{"compound": "CdLa2Si2", "space_group": "#71", "method": "r2SCAN+rVV10", "enthalpy of formation [eV atom⁻¹]": -0.62}
{"compound": "GaIn4P2Sb3", "space_group": "#160", "system": "+2.4% isotropic strain within the (0001) plane", "method": "PBE0-1/3", "cell volume per atom [Å3/atom]": 30.5}